- Co4Ru2OsGa5 intermetallic (P4/mmm, #123): r2SCAN meta-GGA D_calc 10.93 g/cm³, energy above the lowest-energy combination of other phases 98 meV/atom, atomization energy per atom 4.64 eV atom⁻¹, N(E_F) 0.27 per eV per atom
- titanium tungsten carbide Ti3W4C7 (R-3m, #166): r2SCAN meta-GGA D_calc 11.22 g/cm³, energy above the lowest-energy combination of other phases -4 meV/atom, atomization energy per atom 7.64 eV atom⁻¹, N(E_F) 0.09 per eV per atom
- Tb6Zr6N11 (R-3m): r2SCAN meta-GGA D_calc 8.58 g/cm³, energy above the lowest-energy combination of other phases 13 meV/atom, N(E_F) 0.26 per eV per atom
- ScTaC2 (R-3m): r2SCAN meta-GGA D_calc 8.87 g/cm³, energy above the lowest-energy combination of other phases -38 meV/atom, atomization energy per atom 7.63 eV atom⁻¹, N(E_F) 0.12 per eV per atom
- potassium titanium nitride KTi6N8 (P2_1/m, #11): DFT (PBEsol) D_calc 4.10 g/cm³, energy above the lowest-energy combination of other phases 60 meV/atom, N(E_F) 0.25 per eV per atom
- Lu6YO9(OH)3 (P-6): r2SCAN meta-GGA D_calc 8.21 g/cm³, energy above the lowest-energy combination of other phases 170 meV/atom, atomization energy per atom 6.37 eV atom⁻¹
- lithium cobalt vanadium oxide LiCoV4O8 (R-3m, #166): r2SCAN meta-GGA D_calc 4.65 g/cm³, energy above the lowest-energy combination of other phases 14 meV/atom, atomization energy per atom 5.85 eV atom⁻¹, N(E_F) 0.38 per eV per atom
- K12BaY13SbS25 (R3, #146): r2SCAN meta-GGA D_calc 3.26 g/cm³, energy above the lowest-energy combination of other phases 21 meV/atom, atomization energy per atom 4.88 eV atom⁻¹
- CoAl4 intermetallic (Cmmm, #65): r2SCAN meta-GGA D_calc 3.71 g/cm³, energy above the lowest-energy combination of other phases 72 meV/atom, atomization energy per atom 4.05 eV atom⁻¹, N(E_F) 0.20 per eV per atom
- HfGeSe3 (R-3, #148): r2SCAN+rVV10 D_calc 6.53 g/cm³, energy above the lowest-energy combination of other phases 130 meV/atom, atomization energy per atom 4.67 eV atom⁻¹
- Pt5Te8 (P-3m1): r2SCAN+rVV10 D_calc 10.23 g/cm³, energy above the lowest-energy combination of other phases 96 meV/atom, atomization energy per atom 4.22 eV atom⁻¹, N(E_F) 0.51 per eV per atom
- barium strontium technetium oxide BaSrTcO5 (Pnma, #62): r2SCAN meta-GGA D_calc 5.94 g/cm³, energy above the lowest-energy combination of other phases 8 meV/atom, atomization energy per atom 5.50 eV atom⁻¹